Calculations on a two-dimensional crystal of S₄SnV in C2/m (1-layer-thick film) with HSE06 yield a highest spin moment of any atom of 1.160 Bohr magnetons.
Calculations on Mn substituting for B in GaBNP in Pmn21 (1 in 8) with PBEsol (remark: doubtful: two programs disagree under PBEsol) yield a highest spin moment of any atom of 1.641 Bohr magnetons.
Calculations on Co₂GeNi₂Si₃V₄ in Fmm2 with BLYP yield a highest spin moment of any atom of 0.585 Bohr magnetons.
With SCAN, we obtain for substitutional Sb on the Mg site (Sb_Mg) (next to 1 S and 3 Se) in Mg₃SSeTe in P3m1 (1 in every 12 substituted) a highest spin moment of any atom of 0.261 Bohr magnetons.
Calculations on MnMoO₄ in P2/c with PBE (remark: not the ground state; doubtful: the moment doesn't fit the electron count, so bands are partly filled on this k-mesh) yield a highest spin moment of any atom of 2.786 Bohr magnetons.
Calculations on Al₁₁GeH₃₆ in C2/m with r2SCAN0 (remark: doubtful) yield a highest spin moment of any atom of 0.053 Bohr magnetons.
With HSE06, we obtain for Ba₃EuO₄ in Pm3̄m a highest spin moment of any atom of 6.854 Bohr magnetons.
With PBE, we obtain for a two-dimensional crystal of MnPtS₄ in P2/m (1-layer-thick film) a highest spin moment of any atom of 2.913 Bohr magnetons.